First-principles data

HSE06+D3 predicts that α-copper indium diselenide has a net moment of 0.00 μB/atom.
r2SCAN gives KBaCeBiO6 [F-43m] a net moment of 0.00 μB/atom.
PBE predicts that Cs4AuTlSn3 intermetallic [Cc] has a net moment of 0.00 μB/atom.
r2SCAN gives SrCo2H6 [P-31m] (remark: the magnetic order is undecided) a net moment of 0.00 μB/atom.